r²SCAN gives LaPdInGa2 intermetallic (Imm2) a cell parameter a of 4.376 Å, a length of lattice vector b of 4.486 Å, a lattice constant c of 11.03 Å, a volumetric mass density of 7.664 g/cc, a mean distance to the closest neighbouring atom of 2.672 Å and a minimum first-shell distance around In of 2.635 Å.

HSE gives HgZr2Mo (P4/mmm) a calculated bandgap of 0.00 eV.

GGA-PBEsol predicts that W6Os7 intermetallic (R-3m) has a lowest optical-branch frequency at the BZ center (negative for an imaginary mode) of -61.65 1/cm.

PET-MAD-S 1.6 (machine-learned potential) gives the tantalum platinum germanide TaPt6Ge (P4/mmm) a bulk modulus B of 186 GPa.

GLLB-SC gives high quartz (SiO2) (remark: doubtful) a m_h* (harmonic average over directions) of 5.269 mₑ.

HSE gives Sr2PtAuAl12 (I4/mmm) a formation energy per atom of -0.45 eV per atom.

DFT-LDA predicts that BaSb4O6 (P4/mmm) has an electronic DOS in a window of about ±0.4 eV centered on the Fermi energy of 0.140 states/eV per atom.

r²SCAN predicts that NiAs-type NbS (P63/mmc) (at 2.5 GPa) has a relative change in volume ΔV/V_0 of -1.308 %.